DFT results

Task: estimate the G0W0@r2SCAN (with r2SCAN's spin-orbit coupling added) result for orthorhombic ordered Mg0.5Zn0.5O in Pna21.
Answer: computed minimum direct gap minus fundamental gap from G0W0 with spin-orbit coupling 0.00 eV